{"formula": "IrO2 (iridium oxide)", "sg": "No. 136", "case": "interstitial He atom (He(i)), at 1 bar He, assuming no compound formation", "xc": "RPBE on rescaled r²SCAN geometries", "remark": "not checked against measurements", "log10 of the solubility in He atoms per host atom (100 °C)": -37.6, "log10 of the solubility in He atoms per host atom (400 °C)": -23.6, "log10 of the solubility in He atoms per host atom (800 °C)": -17.2}
{"formula": "ScAl", "sg": "Pm-3m", "case": "interstitial He, under 1 bar of He, if no compound forms", "xc": "r²SCAN+rVV10 on rescaled r²SCAN geometries", "remark": "not checked against measurements", "log10 of the solubility in He atoms per host atom (100 °C)": -46.0, "log10 of the solubility in He atoms per host atom (400 °C)": -28.2, "log10 of the solubility in He atoms per host atom (800 °C)": -19.9}